Calculated properties

compound, case, method, O Bader charge q (ground state) [e], change in O Bader charge relative to the perfect crystal [e]
β-Ga₂O₃, "Hf_Ga–Hᵢ center, charge 0, on the Ga site with 6 O at 1.94 to 2.07 Å, atom: O with 3 Ga at 1.87 to 1.88 Å, 2.3 Å from the defect", r2SCAN, -1.29, 0.01